{"compound": "the (100) surface of body-centred tetragonal (P42/mnm) GaN", "system": "with water at a chemical potential of -1.5 eV from a free molecule's energy at 0 K, lowest termination found", "method": "r²SCAN+rVV10", "remark": "this method missed its lab check", "surface energy γ [J/m2]": 0.95}